DFT results

HSE06 predicts that ZnInGaS4 (R3m, rhombohedral) has a calculated minimum direct band gap of 0.79 eV.